V4AlC2 (space group #63), substitutional boron on the carbon site, 1 out of 12 by r2SCAN+SOC (remark: doubtful: it includes the strain energy of another functional's geometry) -> energy of substitution 0.7 eV
Cu2HgSnS4 (space group #121), substitutional titanium on the tin site, 1 out of 4 by DFT (PBEsol) -> energy of substitution -2.2 eV
Ta3W3Mo (space group #160), substitutional vanadium on the molybdenum site, 1 out of 4 by DFT (PBEsol) -> energy of substitution 0.3 eV
Hg3Zn4Te7 (space group #8), substitutional silver on the zinc site (site 1 of 4), 1 out of 12 by TM (remark: doubtful: it includes the strain energy of another functional's geometry) -> energy of substitution 1.0 eV
Hf3VIr12 (space group #123), substitutional palladium on the iridium site (site 2 of 5), 1 out of 24 by r2SCAN+SOC (remark: doubtful: it includes the strain energy of another functional's geometry) -> energy of substitution 0.6 eV
Ba2Pd4SnSb3 (space group #21), substitutional nickel on the palladium site (site 2 of 3), 1 out of 12 by r2SCAN meta-GGA -> energy of substitution 0.8 eV
LaAgOSe (space group P4/nmm), Ca substituting for Ag, 1 in 8 by DFT-LDA (remark: doubtful: it includes the strain energy of another functional's geometry) -> energy of substitution -1.3 eV
TaNi7 (space group P-6m2), Pd substituting for Ni (site 1 of 3), 1 in 21 by MACE-MPA-0 (machine-learned potential) -> energy of substitution -0.1 eV
GaAl5N3P3 (space group #156), substitutional tellurium on the phosphorus site (next to 4 Al), 1 out of 12 by r2SCAN+D3(BJ) (remark: doubtful) -> energy of substitution 2.1 eV
Ta2MoSi2C5 (space group #156), substitutional boron on the silicon site (site 1 of 2), 1 out of 8 by r2SCAN-L (remark: doubtful: it includes the strain energy of another functional's geometry) -> energy of substitution 1.8 eV
Y2ScInN4 (space group #12), substitutional cadmium on the indium site, 1 out of 4 by HSE06 hybrid DFT -> energy of substitution 2.1 eV
Mg2Pt9Ag (space group #123), substitutional tin on the magnesium site, 1 out of 8 by SevenNet-l3i5 (machine-learned potential) -> energy of substitution 0.6 eV
HfSb (space group P213), Ti substituting for Hf, 1 in 16 by DFT (PBEsol) -> energy of substitution 0.2 eV
CuBiO2 (space group Immm), P substituting for O, 1 in 16 by SevenNet-0 (machine-learned potential) -> energy of substitution 3.3 eV
PbO2 (space group #62), substitutional manganese on the lead site, 1 out of 8 by r2SCAN meta-GGA -> energy of substitution -2.3 eV
Mg2Rh5B2Ge (space group P4/mbm), Al substituting for Ge, 1 in 4 by r2SCAN meta-GGA -> energy of substitution -0.9 eV
MnIrCoGe (space group #216), substitutional iron on the iridium site, 1 out of 8 by GAM (remark: doubtful: it includes the strain energy of another functional's geometry) -> energy of substitution 0.9 eV
Y3Cu7Zn2 (space group #12), substitutional scandium on the yttrium site (16-fold site), 1 out of 9 by PET-OMat-S (machine-learned potential) -> energy of substitution 0.0 eV
titanite-type CaGe2O5 (space group #15), substitutional iridium on the calcium site, 1 out of 4 by MACE-MPA-0 (machine-learned potential) -> energy of substitution 8.7 eV
NiCuAl2 (space group Fm-3m), Zn substituting for Al, 1 in 16 by rVV10 (remark: doubtful: it includes the strain energy of another functional's geometry) -> energy of substitution 0.5 eV
La3Rh9P2 (space group #164), substitutional arsenic on the phosphorus site, 1 out of 4 by PET-OMat-S (machine-learned potential) -> energy of substitution 1.3 eV
hexagonal MoSi2, substitutional rhenium on the silicon site, 1 out of 18 by revTPSS (remark: doubtful: it includes the strain energy of another functional's geometry) -> energy of substitution 3.4 eV
TiCo6P4 (space group #187), substitutional carbon on the phosphorus site (6-fold site), 1 out of 12 by r2SCAN meta-GGA -> energy of substitution 2.5 eV
stannite-type Cu2ZnGeS4, substitutional rhenium on the zinc site, 1 out of 5 by DFT-LDA (remark: doubtful: it includes the strain energy of another functional's geometry) -> energy of substitution 3.4 eV